Calculated properties

Within HSE06, a (010) thin film of NiCo2AgF8 (film thickness ~10 Å, plane indexed on the ordered lattice) (remark: not the ground state) is found to have a largest single-site spin moment (m_max) of 3.033 μ_B.
the (100) MnMg2Se3 surface (Imm2) (d_slab = 6.3 Å) was studied in PBEsol (remark: not the ground state), where its largest single-site spin moment (m_max) equals 4.245 μ_B.